DFT results

CCSD(T)//ωB97X-D3(BJ) gives the gas-phase ion-pair formation e⁻ + tBuOH → OtBu⁺ (rearranged) + H⁻ + e⁻ (parent molecule: tert-butanol) (remark: not checked against measurements) a thermochemical threshold E<sub>th</sub>(0 K) of 9.73 eV.

CCSD(T)//ωB97X-D3(BJ) predicts that the gas-phase dissociative ionization e⁻ + HfCpF → HfCp + F⁺ + 2 e⁻ (remark: not checked against measurements; spin-contaminated) has a thermochemical threshold E<sub>th</sub>(0 K) of 24.12 eV.

ωB97M-V//ωB97X-D3(BJ) gives the dissociative attachment of a free electron to TaH<sub>2</sub>Cl<sub>3</sub> (gas phase, products TaHCl<sub>3</sub>⁻ and H) (remark: not checked against measurements) a thermochemical threshold E<sub>th</sub>(0 K) of 0.76 eV.

PBE0-D3(BJ)//ωB97X-D3(BJ) predicts that the gas-phase dissociative ionization e⁻ + TiCl2(OMe)2 → TiCl(OMe)2⁺ + Cl + 2 e⁻ (remark: not checked against measurements) has a thermochemical threshold E<sub>th</sub>(0 K) of 11.46 eV.

CCSD(T)//ωB97X-D3(BJ) gives the gas-phase dissociative electron attachment e⁻ + Ge(O)Me → GeO + CH3⁻ (remark: not checked against measurements) a thermochemical threshold E<sub>th</sub>(0 K) of 0.40 eV.

B2GP-PLYP-D3(BJ)//ωB97X-D3(BJ) gives the gas-phase dissociative ionization e⁻ + RhCp(N2) → RhCp⁺ + N2 + 2 e⁻ (remark: not checked against measurements; a ground state's spin is unsure) a thermochemical threshold E<sub>th</sub>(0 K) of 7.34 eV.

B2GP-PLYP-D3(BJ)//ωB97X-D3(BJ) gives AlCl(g) + e⁻ → Al(g) + Cl⁻(g) (remark: not checked against measurements) a thermochemical threshold E<sub>th</sub>(0 K) of 1.64 eV.

PBE0-D3(BJ)//ωB97X-D3(BJ) predicts that the gas-phase ion-pair formation e⁻ + YCl3(NCMe) → YCl3⁻ + MeCN⁺ + e⁻ (NCMe: acetonitrile) (remark: not checked against measurements) has a thermochemical threshold E<sub>th</sub>(0 K) of 11.58 eV.

B2GP-PLYP-D3(BJ)//ωB97X-D3(BJ) predicts that the gas-phase dissociative electron attachment e⁻ + Al(EtCp)Me2 → Al(EtCp)Me + CH3⁻ (remark: not checked against measurements) has a thermochemical threshold E<sub>th</sub>(0 K) of 3.28 eV.

r2SCAN-D4//ωB97X-D3(BJ) predicts that dissociative electron ionisation of an isolated C<sub>6</sub>HF<sub>5</sub> molecule into C<sub>6</sub>F<sub>5</sub>⁺, atomic hydrogen and 2 outgoing electrons (parent molecule: pentafluorobenzene) (remark: a ground state's spin is unsure) has a thermochemical threshold E<sub>th</sub>(0 K) of 14.20 eV.

B2GP-PLYP-D3(BJ)//ωB97X-D3(BJ) gives the gas-phase dissociative electron attachment e⁻ + AlMe(OSiMe3) → Al(OSiMe3) + CH3⁻ (remark: not checked against measurements) a thermochemical threshold E<sub>th</sub>(0 K) of 1.39 eV.

ωB97M-V//ωB97X-D3(BJ) predicts that the ionizing electron–W(CO)<sub>5</sub>(N<sub>2</sub>) collision in the gas phase that yields the W(CO)<sub>4</sub>(N<sub>2</sub>) cation, a neutral CO fragment and 2 free electrons (remark: not checked against measurements; far from the other functionals) has a thermochemical threshold E<sub>th</sub>(0 K) of 9.53 eV.